| Compound | Symmetry | Case | Theory | Result |
|---|---|---|---|---|
| triclinic Be$_{2}$(BO$_{3}$)(OH)·H$_{2}$O | P1 | valence-band holes | HSE06 with spin–orbit coupling | maximum power factor divided by relaxation time at 300 K 17 ×10¹⁰ W/(m K² s); maximum power factor divided by relaxation time at 600 K 19 ×10¹⁰ W/(m K² s); maximum power factor divided by relaxation time at 900 K 17 ×10¹⁰ W/(m K² s) |
| tetragonal LiSi (lithium monosilicide) | I4$_{1}$/a | negative charge carriers (e⁻) | HSE06 with spin–orbit coupling | maximum S²σ/τ at 300 K for abs(S) ≥ 100 μV/K 12 ×10¹⁰ W/(m K² s) |